## tetragonal bismuth oxybromide (001) covered by cubic tantalum nitride (100)
r2SCAN+rVV10 results
remark: this method failed a lab check: work of separation
interface separation energy: 0.58 J m-2

## hexagonal copper scandium oxide (11-20) covered by L12 NbIr3(110)
r2SCAN+rVV10 results
smallest cross-interface atomic separation: 1.92 Å
interface dipole: 0.94 eV

## rhenium(0001)/hafnium oxide (111) (baddeleyite type)
r2SCAN+rVV10 results
remark: this method failed a lab check: a work of adhesion's change between two substrates
work of interfacial separation per unit area: 1.64 J m-2
metal–substrate work of adhesion Wa (not exceeding 2σ_metal): 1.64 J m-2
contact angle (CA): 119 degrees

## ErZn12/silicon(110) contact
r2SCAN meta-GGA results
interfacial energy: 0.85 J m-2